compound & symmetry & functional & result \\
\hline
RhThGe & Pnma & r2SCAN & density 11.09 g/cm³; energy above competing phases 44 meV/atom; cohesive energy 6.04 eV/atom; states at Fermi level 0.64 per eV per atom \\
Ga3RhRuLa & P-6m2 & r2SCAN & formation energy -0.7 eV/atom \\
Mn2CdLiSe4 & I-4 & PBE & largest atomic moment 3.79 μB; magnetisation 0.00 T; size of the spin polarisation at Fermi level 0.0 %; lead of parallel spins over the best other order -7 meV per magnetic atom \\
strontium diazenide & Pa-3 & PBE & largest atomic moment 0.31 μB; magnetisation 0.00 T; lead of parallel spins over the best other order -50 meV per magnetic atom \\